First-principles data

ωB97M(2) with measured sublimation enthalpies predicts that the reaction Ir(C2H4)2(acac)(g) + 7 NH3(g) → Ir(s) + 7 HCN(g) + 2 CO(g) + 29/2 H2(g) (acac: acetylacetonate) (remark: the same calculation in ωB97M-V missed its lab check) has a reaction enthalpy at 298 K of 14.10 eV.

DD-RSH-CAM gives a scandium substitutional on aluminum in luzonite-type Ga₀.₇₅Al₀.₂₅As (an ordered alloy) a distance from the Sc atom to its nearest neighbour, As (charge 0) of 2.60 Å and a displacement of the Sc atom from the lattice site (charge 0) of 0.02 Å.

rev-vdW-DF2 predicts that the band of the wag of CH2 bonded to C and N (mixed with the umbrella of CH3 bonded to C; twist of CH2 bonded to C and N; one mode per cell) at the reacting site after the step O-H* + (O)2Hf(NEtMe)2* → (O)3Hf(NEtMe)* + HNEtMe (earlier: Hf(NEtMe)4 binds at O-H and loses NEtMe as HNEtMe, then the grafted group loses NEtMe as HNEtMe to another O-H) on amorphous SiO₂ with a surface OH density of 4.1 nm⁻² (1.5 nm² cell) (remark: not checked against measurements; one small patch, and a learned potential made the glass; the product may have lower forms) has an infrared intensity (per cell, field normal to the surface) of 13 km/mol.

transition-state theory on r2SCAN+rVV10 predicts that the reaction HCl(g) → Cl* + H* (dissociative adsorption; Cl goes to the In adatom and H to the In rest atom) at an adatom and the nearest rest atom (bare In and bare In) on clean InN(0001)-2×2 with In adatoms (1.30 nm² cell) (remark: this method missed its lab check on barriers; a barrierless path may exist; the path was followed in a higher electronic state) has a log10 of the rate of crossing the barrier in s⁻¹ (from the gas at 1 Torr, per free site, 400 °C) of 3.7, a log10 of the rate of crossing the barrier in s⁻¹ (from the gas at 1 Torr, per free site, 550 °C) of 3.6 and a log10 of the rate of crossing the barrier in s⁻¹ (from the gas at 1 Torr, per free site, 700 °C) of 3.6.

B3LYP-D4/C-PCM gives the transition state in the aqueous cleavage of the B-O bond of [BF3-OSiH3]⁻ (a cluster model of borosilicate glass) by acid hydrolysis with H3O⁺ (3 further explicit waters, etchant at 1 mol/L, direct path with no adduct; at this point: B-O forms, B-O breaks and H transfer) a B-O distance (bond to the leaving group) of 2.473 Å, a magnitude of the imaginary frequency of 154 cm-1, a B-O distance (forming bond) of 2.394 Å and an angle between the forming bond and the bond to the leaving group of 175 degrees.

r2SCAN with semicore states predicts that a Ga atom (bonded to 5 O at 1.81 to 2.06 Å) in non-crystalline In–Ga–Zn oxide with [In]:[Ga]:[Zn] = 2:3:1 (defect-free, quenched sample 6) (remark: such values missed their lab check; a learned potential made the glass) has a quadrupole coupling C_Q of ⁷¹Ga of -39.3 MHz.

PBEsol on rescaled r2SCAN geometries predicts that Br trapped at a vacancy in Pt (Fm-3m) (remark: not checked against measurements; run without spin, though r2SCAN would give the crystal moments; the small cell strains the interstitial, raising its energy) has a log10 of the vacancies per host atom needed to trap half of the Br (100 °C) of -71.6, a log10 of the vacancies per host atom needed to trap half of the Br (400 °C) of -40.5 and a log10 of the vacancies per host atom needed to trap half of the Br (800 °C) of -26.1.

CCSD(T)//ωB97X-D3(BJ) predicts that the gas-phase dissociative ionization e⁻ + GeMe3(NMe2) → GeMe2(NMe2)⁺ + CH3 + 2 e⁻ (remark: not checked against measurements) has a thermochemical threshold energy at 0 K of 9.00 eV.

r2SCAN+rVV10 predicts that an unsupported (110) nanosheet of 10 cation layers taken from cubic rock-salt GaN (Fm-3m) (2×2 cell, with 5 H2O taken up on each face per 50 Å² cell) (remark: not checked against measurements; sensitive to the arrangement of H; the k-mesh can miss a band edge) has an ionisation energy (mean of both faces) of 3.59 eV, an electron affinity (mean of both faces) of 1.69 eV and a calculated band gap (counting any surface states) of 1.9 eV.

LC-ωPBE-D3(BJ)/SMD//B3LYP-D4 predicts that the aqueous cleavage of the Si-N bond of Si(NH2)2(OH)-N(SiH3)2 (a cluster model of silicon nitride) by HF with HCl (3 further explicit waters, etchant at 1 mol/L, its parts already together, associative path) (remark: this method missed its lab check) has a Gibbs energy of the reactant complex relative to the separated reactants (25 °C) of -25.2 kJ/mol, a Gibbs energy of the first transition state relative to the separated reactants (Si-F forms and H transfer, 25 °C) of -6.7 kJ/mol, a Gibbs energy of the first intermediate relative to the separated reactants (adduct, 25 °C) of -39.2 kJ/mol, a Gibbs energy of the second intermediate relative to the separated reactants (adduct, 25 °C) of -96.6 kJ/mol, a Gibbs energy of the third transition state relative to the separated reactants (Si-O forms, 25 °C) of -83.3 kJ/mol and a Gibbs energy of the third intermediate relative to the separated reactants (adduct, 25 °C) of -103.8 kJ/mol.

LDA on r2SCAN+rVV10 geometries predicts that a ferroelectric o-phase (Pca21) HfO₂ (001) layer between two grounded Ag (111) contacts (8 cation planes thick, fcc Ag strained to fit the film, abrupt single-domain model, polarization counted from cubic fluorite) (remark: not checked against measurements) has an out-of-plane electric field in the film (negative if it opposes the polarization) of -0.4 MV/cm.

ωB97M-V//ωB97X-D3(BJ) gives the gas-phase reaction Hf(N(CH3)2)3Cp + HOSiH2OSiH2OH → Hf(OSiH2OSiH2OH)(N(CH3)2)2Cp + HN(CH3)2 (path: direct proton transfer from the second OH; second reactant: a molecular model of a pair of neighbouring silanols; surface modeled: silica) a Eckart tunneling factor at the highest transition state (100 °C) of 1, a Eckart tunneling factor at the highest transition state (200 °C) of 1, a Eckart tunneling factor at the highest transition state (300 °C) of 1 and a Eckart tunneling factor at the highest transition state (400 °C) of 1.

DFT-r2SCAN gives interstitial O near the interface of SiO2 on Si3N4 (1.4 Å into the amorphous Si3N4 from interface 2, bonded to 2 Si at charge +2, bonded to 2 Si at charge -2, Fermi level at the VBM of amorphous Si3N4, against O2 molecules) (remark: one site in one model; not checked against measurements) a formation energy (charge 0) of -0.12 eV.

DFT-HSE06 gives a tantalum substitutional on hafnium paired with an yttrium substitutional on hafnium in ordered Hf₀.₅Zr₀.₅O₂ (Pc, monoclinic) (polar orthorhombic phase, Hf and Zr in alternate (001) planes, charge +1, spin 1/2, about C1 symmetry, nucleus: O with 2 Hf at 2.12 to 2.21 Å, 1 Zr at 2.28 Å and 1 O at 2.33 Å, with the most spin) (remark: a lower, rearranged state exists) an isotropic ¹⁷O hyperfine coupling a of -55.1 MHz, an axial ¹⁷O hyperfine coupling b (A∥ = a + 2b) of -89.5 MHz, a quadrupole coupling eQVzz/h of ¹⁷O of -9.00 MHz, a field-gradient asymmetry η of 0.04, a net spin on the atom (in its Voronoi cell) of 0.566 electrons and a net s spin on the atom (in its PAW sphere) of 0.011 electrons.

PBEsol on HSE06 geometries gives a phosphorus substitutional on silicon paired with a phosphorus substitutional on silicon in HfSiO₄ (I4₁/amd, tetragonal) (charge +1, spin 1/2, about C1 symmetry, nucleus: P with 4 O at 1.60 to 1.68 Å, part of the defect and with the most spin) (remark: this charge is never the stable one) a net spin on the atom (in its Voronoi cell) of 0.441 electrons.

HSE06 on r2SCAN geometries gives an O atom (bonded to 1 Ga and 3 Zn; 2.71 Å from the defect) at an O vacancy with one H 3.4 Å away (charge -1; as H on metal; the missing O was bonded to 1 Ga and 3 Zn; the metals nearest to the vacant site are Zn at 1.5 Å, Ga at 1.6 Å, Zn at 2.8 Å, Zn at 3.3 Å and Zn at 3.4 Å) in non-crystalline In–Ga–Zn oxide with [In]:[Ga]:[Zn] = 1:1:2 (remark: such values missed their lab check; a learned potential made the glass; metals trap two of the electrons, and in HSE06 such forms are almost never as stable as charge +1) a quadrupole coupling C_Q of ¹⁷O of 2.36 MHz.

DD-PBE0 on HSE06 geometries predicts that C on O's site next to C on O's site in monoclinic ZrO2 (P21/c) (charge +1, spin 1/2, on the O site with 3 Zr at a mean 2.09 Å and the O site with 3 Zr at a mean 2.09 Å, about C1 symmetry, nucleus: O with 4 Zr at 2.16 to 2.28 Å, 2.97 Å from the atom with the most spin) has an isotropic ¹⁷O hyperfine coupling a of -4.16 MHz, an axial ¹⁷O hyperfine coupling b (A∥ = a + 2b) of -3.15 MHz, a quadrupole coupling eQVzz/h of ¹⁷O of 0.51 MHz and a net spin on the atom (in its Voronoi cell) of 0.024 electrons.

HISS predicts that an O vacancy with added F near the interface of Hf0.5Zr0.5O2/SiO2 on Si(001) (0.1 Å into the amorphous Hf0.5Zr0.5O2 from interface 2, the first interface of SiO2 with Hf0.5Zr0.5O2) (remark: one site in one model; not checked against measurements) has a binding energy (positive if bound) relative to a free F atom (Fermi level at the CBM of Si) of 5.46 eV.

BEEF-vdW on rev-vdW-DF2 geometries gives an ordered monolayer of the thiol C6H6S (R-SH → RS* + ½ H2, R = phenyl) on clean (100) facet of TiC (remark: this kind of calculation missed its lab check) a packing density with the lowest energy per molecule (out of 3.06, 3.57 and 4.29) of 3.06 molecules/nm².

PBEsol ΔSCF on r2SCAN+rVV10 geometries predicts that an F atom (bonded to Ta, and to Hf of the surface; F-Ta 2.05 Å, F-surface Hf 2.15 Å) of intact adsorbed TaF5 on a-HfO₂ (6.7 OH/nm²) (coverage 0.84 per nm²) (remark: its lab check passed, but had no case like this; one small patch, and a learned potential made the glass) has a core-level F 1s binding energy (from the vacuum level of the adsorbate-free surface, calibrated to one measured line) of 690.33 eV.

DFT-r2SCAN predicts that Li at an Ta site in a-Ru₃₇Ta₃₇N₂₆ (mean over sites) (remark: not checked against measurements; a learned potential made the glass; only 2 sites gave a value; sites were chosen for an easy hop of the host's atom) has a binding energy to a neighbouring Ta vacancy (positive if they attract) of -0.24 eV.

DD-PBE0 on HSE06 geometries gives a beryllium substitutional on aluminum paired with a magnesium substitutional on aluminum in AlN (charge -1, spin 1/2, about Cs symmetry) a net spin on all the Al atoms of 0.00 electrons, a net spin on all the Be atoms of -0.01 electrons, a net spin on all the Mg atoms of 0.03 electrons and a net spin on all the N atoms of 0.97 electrons.

DFT-HSE06 predicts that H_i near the a-La₂O₃/a-SiO₂ interface (3.0 Å into the amorphous La2O3 from interface 2, bonded to 1 La + 1 O at charge +1, bonded to 3 La at charge -1) (remark: one site in one model; its depth differs with its charge) has a net spin moment (charge state +1) of 0.00 μB, a length of the H atom's shortest bond, to O (charge state +1) of 0.968 Å and an intrinsic atomic orbital (IAO) charge of the H atom (charge state +1) of 0.36 e.

r2SCAN + T-matrix and Boltzmann transport gives a copper interstitial defect in GaSb (charge +1, no free-carrier scattering, 1e20 defects/cm³) (remark: this method missed its lab check on dopants that give free carriers; the defect's scattering is probably a little low) a reduction of the lattice thermal conductivity at 300 K of 35 % and an added thermal resistivity at 300 K of 15 m K/kW.